Computed values

Hf2Be17 (R-3m) (r2SCAN structure) was studied in PBEsol + Boltzmann transport with a constant mean free path (remark: the same calculation in r2SCAN missed its lab check), where its low-field ordinary Hall constant at 295 K for a field applied along the a direction (positive if hole-like) equals 2.52 ×10⁻¹⁰ m³/C, its 295 K low-field ordinary Hall coefficient (B along c, electrons negative, holes positive) equals 1.80 ×10⁻¹⁰ m³/C and its low-field ordinary Hall constant at 295 K, averaged over field directions (positive if hole-like) equals 2.28 ×10⁻¹⁰ m³/C.
half-Heusler BiAuCa was studied in RPBE + Boltzmann transport with electron-phonon scattering (remark: the same calculation in r2SCAN missed its lab check on Hall coefficients for a constant mean free path; without dispersion, so weakly bound layers or chains may lie too far apart), where its low-field Hall coefficient R0 at T = 295 K equals -37.2 ×10⁻¹⁰ m³/C and its phonon-limited Hall mobility μH at 295 K equals 130 cm² V⁻¹ s⁻¹.
Within LAK + Boltzmann transport with a constant mean free path, TaInSe2 (P-6m2) (crystal structure from r2SCAN) (remark: the same calculation in r2SCAN missed its lab check; the lattice has imaginary phonons at 295 K in one or more functionals; a component's sign depends on the scattering that is assumed) is found to have a low-field ordinary Hall constant at 295 K for a field applied along the a direction (positive if hole-like) of 6.83 ×10⁻¹⁰ m³/C, a 295 K low-field ordinary Hall coefficient (B along c, electrons negative, holes positive) of 2.46 ×10⁻¹⁰ m³/C and a low-field ordinary Hall constant at 295 K, averaged over field directions (positive if hole-like) of 5.38 ×10⁻¹⁰ m³/C.
Within r2SCAN + Boltzmann transport with a constant relaxation time, CaZnGe (P63/mmc) (r2SCAN structure) (remark: this method missed its lab check on Hall coefficients for a constant mean free path; the mean Hall coefficient's sign depends on the scattering that is assumed) is found to have a low-field ordinary Hall constant at 295 K for a field applied along the a direction (positive if hole-like) of 68.2 ×10⁻¹⁰ m³/C, a 295 K low-field ordinary Hall coefficient (B along c, electrons negative, holes positive) of 401 ×10⁻¹⁰ m³/C and a low-field ordinary Hall constant at 295 K, averaged over field directions (positive if hole-like) of 179 ×10⁻¹⁰ m³/C.
Be2Zr (P6/mmm) (crystal structure from r2SCAN) was studied in LAK + Boltzmann transport with a constant mean free path (remark: the same calculation in r2SCAN missed its lab check; the lattice has imaginary phonons at 295 K in one or more functionals), where its low-field ordinary Hall constant at 295 K for a field applied along the a direction (positive if hole-like) equals 0.545 ×10⁻¹⁰ m³/C, its 295 K low-field ordinary Hall coefficient (B along c, electrons negative, holes positive) equals 3.34 ×10⁻¹⁰ m³/C and its low-field ordinary Hall constant at 295 K, averaged over field directions (positive if hole-like) equals 1.48 ×10⁻¹⁰ m³/C.
Within HSE06 + Boltzmann transport with a constant mean free path, CoVB3 (Cmcm) (relaxed using the r2SCAN functional, c the shortest axis and b the longest) (remark: the same calculation in r2SCAN missed its lab check; the mean Hall coefficient's sign depends on the scattering that is assumed; so anisotropic that a polycrystal's value can lie far from the mean) is found to have a low-field ordinary Hall constant at 295 K for a field applied along the a direction (positive if hole-like) of -0.085 ×10⁻¹⁰ m³/C, an ordinary low-field Hall coefficient RH for B ∥ b at 295 K (negative for electrons) of -1.54 ×10⁻¹⁰ m³/C, a 295 K low-field ordinary Hall coefficient (B along c, electrons negative, holes positive) of 2.13 ×10⁻¹⁰ m³/C and a low-field ordinary Hall constant at 295 K, averaged over field directions (positive if hole-like) of 0.170 ×10⁻¹⁰ m³/C.
Within HSE06 + Boltzmann transport with a constant relaxation time, GaAuLi2 (F-43m) (crystal structure from r2SCAN) (remark: the same calculation in r2SCAN missed its lab check on Hall coefficients for a constant mean free path) is found to have a low-field Hall coefficient R0 at T = 295 K of 1.02 ×10⁻¹⁰ m³/C.
Within PBEsol + Boltzmann transport with electron-phonon scattering, PdIn (Pm-3m) (remark: the same calculation in r2SCAN missed its lab check on Hall coefficients for a constant mean free path) is found to have a low-field Hall coefficient R0 at T = 295 K of 0.719 ×10⁻¹⁰ m³/C and a phonon-limited Hall mobility μH at 295 K of 6.0 cm² V⁻¹ s⁻¹.
Within HSE06 + Boltzmann transport with a constant relaxation time, Pt3NaB (P6/mmm) (crystal structure from r2SCAN) (remark: the same calculation in r2SCAN missed its lab check on Hall coefficients for a constant mean free path; a component's sign depends on the scattering that is assumed) is found to have a low-field ordinary Hall constant at 295 K for a field applied along the a direction (positive if hole-like) of -1.21 ×10⁻¹⁰ m³/C, a 295 K low-field ordinary Hall coefficient (B along c, electrons negative, holes positive) of -1.74 ×10⁻¹⁰ m³/C and a low-field ordinary Hall constant at 295 K, averaged over field directions (positive if hole-like) of -1.38 ×10⁻¹⁰ m³/C.
AlSrSi (P-6m2) was studied in r2SCAN + Boltzmann transport with electron-phonon scattering (remark: this method missed its lab check on Hall coefficients for a constant mean free path; the functionals disagree on the Hall coefficient's sign), where its low-field ordinary Hall constant at 295 K for a field applied along the a direction (positive if hole-like) equals 2.25 ×10⁻¹⁰ m³/C, its 295 K low-field ordinary Hall coefficient (B along c, electrons negative, holes positive) equals -2.11 ×10⁻¹⁰ m³/C, its low-field ordinary Hall constant at 295 K, averaged over field directions (positive if hole-like) equals 0.795 ×10⁻¹⁰ m³/C and its phonon-limited μH at 295 K (from directional averages) equals 1.6 cm² V⁻¹ s⁻¹.
InPd2Y2 (P4/mbm) (crystal structure from r2SCAN) was studied in r2SCAN with spin–orbit coupling + Boltzmann transport with a constant relaxation time (remark: the same calculation in r2SCAN missed its lab check on Hall coefficients for a constant mean free path; a component's sign depends on the scattering that is assumed), where its low-field ordinary Hall constant at 295 K for a field applied along the a direction (positive if hole-like) equals -0.266 ×10⁻¹⁰ m³/C, its 295 K low-field ordinary Hall coefficient (B along c, electrons negative, holes positive) equals -5.31 ×10⁻¹⁰ m³/C and its low-field ordinary Hall constant at 295 K, averaged over field directions (positive if hole-like) equals -1.95 ×10⁻¹⁰ m³/C.
Os5Sc2B4 (Pbam) (relaxed using the r2SCAN functional, c the shortest axis and b the longest) was studied in HSE06 + Boltzmann transport with a constant mean free path (remark: the same calculation in r2SCAN missed its lab check; its Fermi surface is small, so slight doping could change this greatly; so anisotropic that a polycrystal's value can lie far from the mean), where its low-field ordinary Hall constant at 295 K for a field applied along the a direction (positive if hole-like) equals 97.5 ×10⁻¹⁰ m³/C, its ordinary low-field Hall coefficient RH for B ∥ b at 295 K (negative for electrons) equals -91.1 ×10⁻¹⁰ m³/C, its 295 K low-field ordinary Hall coefficient (B along c, electrons negative, holes positive) equals -2.94 ×10⁻¹⁰ m³/C and its low-field ordinary Hall constant at 295 K, averaged over field directions (positive if hole-like) equals 1.15 ×10⁻¹⁰ m³/C.